First-principles data

PBEsol run on RhCu5 (P2/m) finished: formation energy from the elements = 0.03 eV atom⁻¹
PBEsol run on V7Cr6 (R-3m), +1.5% biaxial strain in the (0001) plane finished: total energy per atom referenced to zero strain = 5.053 meV per atom, mean in-plane stress σ∥ (positive = tensile) = 4.760 GPa
r²SCAN-L run on LiB3S5 (P1) (remark: doubtful: it includes the strain energy of another functional's geometry) finished: formation energy from the elements = -0.66 eV atom⁻¹
LDA run on C4H12I2CuN20 (P4nc) finished: net spin moment = 0.03 μB/atom
HSE06 run on Ba3BiAs4 (Immm) (remark: doubtful) finished: average DOS within approximately ±0.2 eV of the Fermi level = 0.212 states/eV per atom
r2SCAN run on Lu2C2N4O (C2/c), under biaxial strain of -1% in the (001) plane finished: mean atomic volume = 11.1 Å^3/atom
TASK run on Cd2GeS4 (I-42m) finished: direction-averaged hole mass mh (harmonic mean) = 0.895 m_0
PBEsol run on WFeCo6 (I4/mmm), cell parameters taken from WFeIr6 finished: longitudinal sound velocity vl (polycrystalline) = 3.454 km s⁻¹, aggregate shear-wave velocity VS = 2.377 km s⁻¹, Debye temperature derived from elastic moduli = 320.1 K
r2SCAN run on YRu4Si6 (I-42m), uniaxially strained by -1.5% along [110] finished: a-axis length = 6.293 Å, cell parameter along the c axis = 8.876 Å, calculated density = 6.254 g/cm³, average nearest-neighbor distance = 2.386 Å, minimum first-shell coordination distance d_min of Y = 2.994 Å, maximum distance from Y to its first-shell neighbors = 3.347 Å
PET-OMat-S (machine-learned potential) run on Co2MnGa (P4/mmm), ordering with P4/mmm symmetry, 33% of pairs unlike finished: total-energy difference E − E(ordered Fm-3m) = 63.57 meV per atom
rVV10 run on TaPt2Se3Te3 (Cm) finished: mean atomic volume = 25.9 Å^3/atom
r2SCAN run on Nb2MoO6 (P-31m) finished: formation energy from the elements = -2.44 eV atom⁻¹